[AM05] palladium selenite (PdSeO3), neutral selenium monovacancy (V_Se) in a sheet, 40-atom host supercell (remark: doubtful): computed largest Eg near the Fermi energy = 0.236 eV